Calculated properties

formula	space group	system	method	remark	result
180° domain wall on the (010) plane of Pca2_1 Hf0.806Ce0.194O2	-	with the tetragonal pattern kept and the polar layers in register, one random arrangement of 216 sites	LDA on r2SCAN+rVV10 geometries	not checked against measurements; a layer may have turned towards the monoclinic phase; the walls aren't all flat	domain-wall energy 169 mJ/m²
InGaZnO4 glass	-	reaction In-O + H2 → In-H + H-O of one molecule with one In-O bond, at one 2.18 Å bond picked as typical, with the attacked In bonded to 5 O, and the leaving O to 1 Ga, 1 Zn and 1 In at angles of 114° and 126° to the bond	rev-vdW-DF2 on r2SCAN+rVV10 geometries	not checked against measurements; a learned potential made the glass; the search is unsure in glasses with a metal	pre-reactive complex energy relative to the separated reactants (free molecule and empty glass) 1.30 eV
corundum (aluminium oxide)	-	gallium-vacancy pair (GaAl–VAl), charge -2, spin 1/2, about C1 symmetry, nucleus: Al with 6 O at 1.83 to 2.00 Å, 2.0 Å from the atom with the most spin	DFT-HSE06	the isotropic part lacks core polarization	smallest-magnitude principal value of the ²⁷Al hyperfine tensor -9.60 MHz; principal ²⁷Al hyperfine coupling of second-largest magnitude -12.4 MHz; ²⁷Al principal hyperfine constant A_ii (largest in magnitude) -12.6 MHz
monoclinic zirconium oxide	No. 14	vanadium incorporated on the zirconium sublattice, charge -1, spin 1, about C1 symmetry, nucleus: O with 3 Zr at 2.13 to 2.21 Å and 1 V at 2.33 Å, 2.33 Å from the atom with the most spin	r2SCAN on HSE06 geometries	in a test radical the isotropic part was over 25% off the all-electron value	isotropic ¹⁷O hyperfine constant A_iso 0.80 MHz; axial component of the ¹⁷O hyperfine tensor, (A∥ − A_iso)/2 0.98 MHz
slab model of the orthorhombic Pca21 Hf0.5Zr0.5O2 (011) surface (free-standing, 8 cation layers)	-	polar axis c, Hf and Zr in alternate planes, at -3% biaxial strain, bare	r2SCAN+rVV10	not checked against measurements; includes the effect of the field from its faces' net charge; it may have no barrier to the lower form; only metastable	slab excess energy over the equally strained bulk, divided by the combined area of both faces 2.361 J/m^2; excess energy over the strain-free bulk monoclinic polymorph (P21/c) 765.0 meV per cation; E − E_min (E_min: lowest energy found for this film) 218 meV per cation
HF-induced splitting of the Si–N bond in a water-solvated silicon nitride cluster (Si(NH2)3-NH2)	-	2 further explicit waters, etchant at 1 mol/L, associative path	r2SCAN-D4/SMD//B3LYP-D4	this method missed its lab check; the change with temperature is unreliable; ωB97M-V's Si-N barriers are far below those from measured etch rates	decadic logarithm of the Eyring–Polanyi rate per bond in s⁻¹ at 80 °C with etchant at 1 mol dm⁻³ 10.4
hexagonal La2O3	P-3m1	Co on La's site, net spin 4 μB at charge 0 and 3 μB at charge -1	DFT-r2SCAN	the host also self-traps holes; such values missed their lab check	emission FWHM at 0 K for hole capture in charge state -1 0.48 eV
amorphous Ta2O5 surface with an OH density of 4.7 nm⁻²	-	reaction O-AlEt2* + H2O → O-AlEt(OH)* + C2H6 (co-reactant's ligand exchange; following O-H* + AlEt3 → O-AlEt2* + C2H6; the grafted Al is bonded to one O and one OH of the surface), 1.27 nm² cell	r2SCAN+rVV10	not checked against measurements; one patch of a glass that a learned potential made	adsorption energy before reaction, E(adsorbed) − E(separated) -0.91 eV; overall reaction energy, from separated reactants to separated products -1.49 eV; reaction energy ΔE, separated reactants → adsorbed products (before desorption) -1.88 eV; ΔE_des of the gaseous product 0.39 eV
antipolar Pbca phase of Hf0.5Zr0.5O2 with 6.25% cation-site Y and 3.12% anion-site H substitution	-	stress-free, one quasi-random Hf15Zr15Y2O62H2 cell	r2SCAN+rVV10	not checked against measurements	ΔE relative to the polar Pca2_1 phase -12.7 meV per formula unit
cubic zinc-blende GaN with 4.17% of the cations substituted by Li and 4.17% by Nb	-	stress-free, one quasi-random Ga44Li2Nb2N48 cell	HSE06 on r2SCAN+rVV10 geometries	this method missed its lab check	computed energy band gap (counting any defect levels) 1.72 eV
adsorbed Al(acac)I2 on the aluminum-terminated (10-11) face of Ni2Al3	-	acac: acetylacetonate	optB88-vdW//rev-vdW-DF2	the same calculation in rev-vdW-DF2 missed its lab check; some starts fell apart, so it may be short-lived	adsorption energy E_ads (negative = bound) -3.02 eV; formation energy relative to Al(s), CH4(g), H2O(g), HI(g) and H2(g) -2.01 eV
β-ZrF4(100) slab with one ZrF4 unit added	-	reaction Zr* + 4 F* + 2 NMe3(g) → ZrF4(NMe3)2(g) at the added Zr atom (originally bonded to 6 F), 1.54 nm² cell	HSE06-D3(BJ)//r2SCAN+rVV10	not checked against measurements	overall energy of reaction per atom etched -0.32 eV
amorphous In-Ga-Zn-O (In:Ga:Zn = 1:2:1)	-	Zn atom (bonded to 4 O; 3.77 Å from the defect) at interstitial H (charge -1; as H on metal; nearest metals In at 1.7 Å, Ga at 1.8 Å, Ga at 2.5 Å, Zn at 3.1 Å and Ga at 3.4 Å)	DFT-r2SCAN	not checked against measurements; a learned potential made the glass; usually not the lowest form at this charge; includes a lasting rearrangement of the glass; without the cell's charged background, about 0.2 eV higher per unit of positive charge; with the core hole its sign may differ	initial-state chemical shift of the Zn 1s binding energy from its mean in the defect-free film 0.41 eV; defect-induced initial-state shift in the Zn 1s binding energy of the same atom 0.01 eV
Si0.5Ge0.5(100) slab with one Si-bound OH and one Ge-bound H per dimer, alternating between the two sides of the row	-	Zn atom (in C2H5Zn; bonded to C, and to O of the surface) of the adsorbed product of the step O-H* + ZnEt2 → O-ZnEt* + C2H6, coverage 0.82 per nm²	r2SCAN+rVV10	one random arrangement of the alloy; the product may have lower forms	Zn-C bond distance 1.91 Å; distance from adsorbate Zn to the bonded surface O atom 1.78 Å; height z (z = 0 at the top heavy atom of the adsorbate-free surface) 0.9 Å
CH3OH* → CH3O* + H* on Mo(110) already carrying 10.7 × 10¹⁴ O adatoms/cm²	-	1.12 nm² cell	harmonic transition-state theory on RPBE//rev-vdW-DF2	the layer rearranges into a lower form than its reference; the layer has a lower arrangement that the search missed	log₁₀(k_−1/s⁻¹), reverse step, per site with θ = 1 for each reacting adsorbate, T = 300 °C -2.0
a-Ga-Zn-O (cation ratio Ga:Zn = 1:1)	-	hydroxyl's O at an O vacancy holding two H (charge +2)	HSE06 ΔSCF on r2SCAN geometries	a learned potential made the glass; without the cell's charged background, about 0.2 eV higher per unit of positive charge; some sites include a lasting rearrangement of the glass	average O 1s binding energy shift of 8 sites with respect to the O average in the defect-free film 1.57 eV; XPS binding-energy shift of O 1s from the oxygen average in the defect-free film (lowest value among 8 sites) 1.24 eV; O 1s chemical shift with respect to the average O 1s binding energy in the defect-free film, highest of 8 sites 1.98 eV; ΔE_B(O 1s) relative to the O average in the defect-free film (mean of the 3 sites coordinated to 2 Ga) 1.81 eV; ΔE_B(O 1s) relative to the O average in the defect-free film (mean of the 3 sites coordinated to 3 Zn) 1.44 eV
layer of atomic F on the Si-terminated hexagonal MoSi2(10-11) surface	-	9.8 F atoms/nm²	BEEF-vdW on rescaled rev-vdW-DF2 geometries	the same calculation in rev-vdW-DF2 missed its lab check on pure metals; metastable, as a structure with a displaced host atom lies lower	⟨E_ads⟩ per F, reference HF(g) − ½ H2(g), negative if exothermic -1.17 eV
HfC (hafnium monocarbide)	No. 225	Fe impurity, rich limits set by the pure elements or spontaneous vacancies, ignoring other compounds	RPBE on r2SCAN geometries	the same calculation in r2SCAN missed its lab check; this route is in doubt	Q (V_Hf mechanism, equilibrium, Hf-rich, from the most stable site) 10.09 eV; equilibrium E_a for Hf-vacancy-assisted diffusion from the ground-state site, C-rich 8.97 eV
a-In-Ga-O (cation ratio In:Ga = 2:1)	-	O atom (bonded to 2 In and 1 Ga; 2.84 Å from the defect) at an O vacancy holding two H (charge +2; as one H on metal and a hydroxyl; the missing O was bonded to 1 In and 2 Ga; nearest metals Ga at 1.8 Å, Ga at 2.0 Å, In at 2.6 Å, In at 3.3 Å and In at 3.3 Å)	DFT-r2SCAN	not checked against measurements; a learned potential made the glass; includes a lasting rearrangement of the glass; without the cell's charged background, about 0.2 eV higher per unit of positive charge; with the core hole its sign may differ	initial-state chemical shift of the O 1s binding energy from its mean in the defect-free film -0.13 eV; defect-induced initial-state shift in the O 1s binding energy of the same atom 0.15 eV
dried a-SiO2 with strained, exposed Si atoms and 1.4 free OH groups per nm²	-	C atom (bonded to H, 2 C and Ru; one of 9 alike) of intact adsorbed (benzene)(1,3-cyclohexadiene)ruthenium, coverage 0.69 per nm²	PBEsol ΔSCF on r2SCAN+rVV10 geometries	not checked against measurements; one small patch, and a learned potential made the glass; the surface is metastable, as it has a lower form	core-level C 1s binding-energy shift (relative to C bonded to H, 2 C and Ru in gaseous Ru(C6H6)(chd), a mean over 9 such atoms) 1.98 eV
elementary step SiHCl3* → SiHCl2* + Cl* on CoSi2(111) (Si termination) with N,N'-diisopropylacetamidinate pre-adsorbed at 1.3 per nm²	-	1.49 nm² cell, iPr-amd: N,N'-diisopropylacetamidinate	harmonic transition-state theory on RPBE//rev-vdW-DF2	the reactant is unbound in this method, so this means little	lg(k_fwd/s⁻¹) at 200 °C -10.3; lg(k_fwd/s⁻¹) at 300 °C -6.4; lg(k_fwd/s⁻¹) at 400 °C -3.7
Ta solute at the Σ = 7 (111) twist boundary in face-centred cubic Cu	-	substituting for Cu, 2.58 solute atoms per nm²	DFT-r2SCAN	the solute changed the boundary's structure	nearest-neighbor Ta-Cu distance (shortest) 2.42 Å; Bader charge q_B of the Ta impurity 1.25 e; Δδ_n (normal expansion, relative to clean GB) 0.10 Å
(0001) face of beta-Si3N4 carrying 6.0 NH2 sites and 6.0 NH sites per nm²	-	those unreacted N-H bonds that were held in place (22 per cell) around the step N-H* + SiMe2(NMe2)2 → N-SiMe2(NMe2)* + HNMe2, 1.5 nm² cell	finite-field PBEsol	not checked against measurements; each bond is taken as a local mode	total integrated IR intensity of their stretching bands before the step (out-of-plane polarization) 222 km/mol
P-for-Si substitution at the CSL interface of tetragonal WSi2(110) and WC-type TaN(0001) (Ta-terminated)	-	one solute atom per 0.71 nm², matched at 4:9 surface cells, rotated by 0.2°, TaN strained by 3.1% and 2.3%	DFT-PBEsol	the same calculation in r2SCAN missed its lab check; an idealized interface, with no sites tried inside the TaN; the conductor would break within itself first	Rice-Wang ΔW_sep per solute, solute retained on the cleaved TaN surface (< 0 embrittling) -0.86 eV
Hf	P63/mmc	La migration by the vacancy mechanism, on Hf's site, paired with a vacancy of Hf	PBEsol on r2SCAN geometries	not checked against measurements	migration barrier in all three dimensions 1.11 eV; energy of the highest solute–vacancy exchange transition state above the lowest-energy solute–vacancy pair 0.07 eV; solute–vacancy binding enthalpy at 0 K (positive when the pair is bound) 0.48 eV
trivalent Si center back-bonded to two Si atoms and one O atom near the interface of Si(001)/SiO2/HfO2	-	0.6 Å into the Si from interface 1, the upper (001) face of Si against SiO2, total charge 0, reaction: Si• + HCl → Si-Cl + H	LC-ωPBE	one path at one site in one model; not checked against measurements	total-energy change from separated reactants to separated products 0.58 eV
clean rutile SnO2(110)	-	ordered monolayer of the carboxylic acid C12H24O2 (R-COOH → RCOO* + H*, R = undecyl, H* on a surface anion), 3.11 molecules per nm², 2 per cell	rev-vdW-DF2	not checked against measurements; sensitive to the slab's thickness	per-molecule reaction energy ΔE_r (from the uncoated surface and gaseous reactant, ΔE_r < 0 favorable) -3.10 eV; grafting energy per unit area from the vapour onto the ungrafted surface (negative = favourable) -9.6 eV/nm²
cyclo-CCH(O)CH2CH2CCHCHCH adsorbed on Rh(100)	-	-	rev-vdW-DF2	this method missed its lab check	formation energy taking H2O(g), CH4(g) and H2(g) as reference states 6.66 eV
a shorted capacitor of polar (Pca21) Hf0.5Zr0.5O2 (001) between Ti-ended TiN(111) electrodes	-	8 cation planes thick, ordered alloy, rock-salt TiN strained to fit the film, abrupt single-domain model, polarization counted from cubic fluorite, with Nb in place of the metal of the electrode's first plane at its top interface, at the top electrode	spin-polarized r2SCAN+rVV10 on geometries relaxed without spin	the same calculation in r2SCAN+rVV10 missed its lab check; includes any change in the interface's bonding	ΔΦ_B for electrons (P away from electrode − P toward electrode) -0.84 eV
amorphous SiOₓ with x = 1.75 (modelled as Si40O70)	-	reaction Si-O + HCl → Si-Cl + H-O of one molecule with one Si-O bond, at one 1.63 Å bond picked as typical, with the attacked Si bonded to 4 O, and the leaving O to 2 Si at an angle of 137° to the bond, in the product	r2SCAN+rVV10	the glass is a bond-switching model	Bader charge on the attacked Si atom 3.18 e; q_Bader(leaving O) -1.46 e; net atomic charge of the molecule's Cl from Bader analysis -0.75 e; QTAIM charge of the transferred H atom 0.65 e
rutile GeO2 (P42/mnm) with W at 4.17% of the Ge positions and a dopant density of 1.5 × 10²¹ /cm³	-	periodic array of neutral dopants, at the undoped r2SCAN lattice, site symmetry mmm, no spin-orbit coupling	HSE06 on r2SCAN geometries	not checked against measurements; another form is close in energy, and other methods may prefer it	computed centroid of the second-lowest majority-spin impurity band in the band gap, measured from the valence band maximum 3.02 eV; computed second-lowest majority-spin in-gap impurity band bottom above the VBM 2.99 eV; computed upper edge of the second-lowest majority-spin in-gap impurity band relative to the VBM 3.06 eV; band filling of the second-lowest majority-channel impurity band inside the gap 100 %; percentage of the second-lowest majority-spin gap impurity band residing on the W atom 70 %; contribution from atoms neighbouring the W impurity to the second-lowest-lying majority-spin defect band in the gap 20 %
amorphous In-Ga-Zn-O (In:Ga:Zn = 3:2:1)	-	O atom (neighbours Ga at 1.88 Å (which has 5 O), In at 2.08 Å (5 O), In at 2.10 Å (6 O)), defect-free, quenched sample 8	LAK ΔSCF on r2SCAN geometries	not checked against measurements; a learned potential made the glass	O 1s XPS binding energy shift vs. the mean over O atoms in the defect-free film -0.47 eV